First-principles data

* H interstitial (H_i) near the interface, nitrided SiO2 on 4H-SiC polar faces, 1.5 Å into the amorphous SiO2 from interface 1, the Si face, (0001), of 4H-SiC against nitrided SiO2, bonded to 1 C at charge +2, bonded to 1 C at charge -1: HSE06 (remark: one site in one model; one charge is only metastable; includes a wider rearrangement of the stack; not converged with the cell's size; this method missed its lab check; includes rebonding) optical charge-transition level from charge +2 to +1, relative to the 4H-SiC VBM 1.61 eV, relaxation energy after the vertical transition from charge +2 to +1 2.02 eV, mass-weighted distortion ΔQ (+2/+1) 16.8 amu^½ Å